Within DFT-PBEsol, Ba2Ta2O7 in Imma, No. 74 is found to have a lowest optical phonon at the zone centre (negative if imaginary) of -28.33 cm⁻¹.
Within r²SCAN+rVV10+SOC, NiRe2O8 in P-3m1, No. 164 is found to have a largest spin moment on one atom of 1.697 μB and a largest orbital moment on one atom, in size of 0.111 μB.